First-principles data

1. the reaction Ru(dmbd)(CO)3(g) + 6 (CH3)2NNH2(g) → Ru(s) + 6 CH3NCH2(g) + 6 HCN(g) + 3 CO(g) + 11 H2(g), dmbd: 2,3-dimethylbutadiene: ωB97M-V with measured sublimation enthalpies (remark: this method missed its lab check) reaction enthalpy at 298 K 10.19 eV
2. reaction MoH2Cp2(g) → Mo(s) + 5 C2H2(g) + H2(g): ωB97M-V with measured sublimation enthalpies (remark: this method missed its lab check) reaction enthalpy at 298 K 9.13 eV
3. the reaction [RuF5]2(g) + 11 SiH2I2(g) → Ru2Si3(s) + 5/2 SiF4(g) + 11/2 SiI4(g) + 11 H2(g): ωB97M(2) with measured sublimation enthalpies and rev-vdW-DF2's formation energy of the solid (remark: the same calculation in ωB97M-V missed its lab check) reaction enthalpy at 298 K -25.80 eV
4. reaction Ir(EtCp)(chd)(g) + 35/2 H2(g) → Ir(s) + 13 CH4(g), chd: 1,3-cyclohexadiene: CCSD(T) with measured sublimation enthalpies reaction enthalpy at 298 K -12.06 eV
5. the reaction Rh(CH2CHCH2)3(g) + AlCl3(g) + 3 H2(g) → RhAl(s) + 3 CH3CHCH2(g) + 3 HCl(g): ωB97M(2) with measured sublimation enthalpies and rev-vdW-DF2's formation energy of the solid (remark: the same calculation in ωB97M-V missed its lab check) reaction enthalpy at 298 K -0.77 eV
6. reaction Nb(CH3)3Cl2(g) + 6 SiH3Cl(g) → NbSi2(s) + 3 SiH2Cl2(g) + SiCl2(g) + 9/2 H2(g) + 3 CH4(g): CCSD(T) with measured sublimation enthalpies and rev-vdW-DF2's formation energy of the solid reaction enthalpy at 298 K -4.16 eV
7. reaction Ta((CH3)3CN)(N(CH3)2)3(g) → Ta(s) + CH3C(CH2)CH3(g) + 3 CH3NCH2(g) + 2 H2(g) + 1/2 N2(g): ωB97M(2) with measured sublimation enthalpies (remark: the same calculation in ωB97M-V missed its lab check) reaction enthalpy at 298 K 5.37 eV
8. reaction 1/2 [RhCl(CO)2]2(g) → Rh(s) + 2 CO(g) + Cl(g): ωB97M(2) with measured sublimation enthalpies (remark: the same calculation in ωB97M-V missed its lab check) reaction enthalpy at 298 K 3.34 eV
9. reaction MoF6(g) + 7 SiH2I2(g) → MoSi2(s) + 3/2 SiF4(g) + 7/2 SiI4(g) + 7 H2(g): ωB97M-V with measured sublimation enthalpies and rev-vdW-DF2's formation energy of the solid (remark: this method missed its lab check) reaction enthalpy at 298 K -10.18 eV
10. reaction TaCp(CO)4(g) + 2 SiH3N(CH3)2(g) → TaSi2(s) + 2 CH3NCH2(g) + 5/3 CH3CCH(g) + 4 CO(g) + 19/6 H2(g): CCSD(T) with measured sublimation enthalpies and rev-vdW-DF2's formation energy of the solid reaction enthalpy at 298 K 4.97 eV
11. the reaction Ti(N(CH3)2)2Cl2(g) + Si3H8(g) → TiSi2(s) + 2 CH3NCH2(g) + SiCl2(g) + 5 H2(g): ωB97M-V with measured sublimation enthalpies and rev-vdW-DF2's formation energy of the solid (remark: this method missed its lab check) reaction enthalpy at 298 K 2.55 eV
12. reaction 1/2 [Ta(CH3O)5]2(g) + 8 AlH3(N(CH3)3)(g) → Al3Ta(s) + 5 AlH2(CH3O)(g) + 8 N(CH3)3(g) + 7 H2(g): ωB97M-V with measured sublimation enthalpies and rev-vdW-DF2's formation energy of the solid (remark: this method missed its lab check) reaction enthalpy at 298 K 4.20 eV